First-principles data

- S3 Te1 Zn4 in P3m1: DFT-r2SCAN calculated Eg^dir 0.77 eV
- carbonyl sulphide in R3m, (0001) surface: r²SCAN+rVV10 surface energy 0.17 J/m^2